Simulation summary

| formula | symmetry | theory | result |
|---|---|---|---|
| UCr2Rb2Te6 | C2/m | r2SCAN+rVV10 | electron effective mass for density of states calculations 1.6 m_e; conduction band effective density of states Nc at 300 K 5e+19 cm^-3; splitting between the lowest CB and the next like-spin CB 0.46 eV; energy separation to the opposite-spin conduction band minimum 1.20 eV; hole effective mass mh* 1.3 m_e; valence band DOS mass 2.0 m_e |
| Y3CeS6 | P21/m | r2SCAN meta-GGA | electron effective mass for density of states calculations 0.92 m_e; conduction band effective density of states Nc at 300 K 2.2e+19 cm^-3; splitting between the lowest CB and the next like-spin CB 0.29 eV; valence band DOS mass 23 m_e; valence band effective density of states Nv at 300 K 2.7e+21 cm^-3; energy separation to the next valence band of the same spin 0.01 eV |